First-principles data

strontium orthostannate (Sr2SnO4) (P4_2/ncm), C-for-O substitution (site 1 of 3), sublattice concentration 1/16 by WC -> net spin magnetic moment per cell 2 μ_B, maximum site-projected spin moment 1.552 μ_B
AgNCO (P2_1/m), As-for-O substitution, sublattice concentration 1/8 by HLE16 -> net spin magnetic moment per cell 1 μ_B, maximum site-projected spin moment 0.396 μ_B